r2SCAN+SOC predicts that the (100) facet of La₅InSe₄ [No. 87] (t_film = 9.7 Å) has a theoretical VBM–CBM gap of 0.00 eV.